Simulation summary

bare (100) face of TiN, reaction Ru(dmbd)(CO)3 → Ru(dmbd)(CO)2* + CO* (Ru(dmbd)(CO)3 = tricarbonyl(2,3-dimethylbutadiene)ruthenium) at a full inhibitor layer of acetic acid (bound by AcOH → C2H3O2* + ½ H2; 5.6 per nm²), 1.78 nm² cell, gas at 10 Pa | transition-state theory on r²SCAN+rVV10 (remark: not checked against measurements; from a constrained structure, not a true saddle; with estimated vibrations) | log10 of the reaction probability per collision (250 °C): -34.6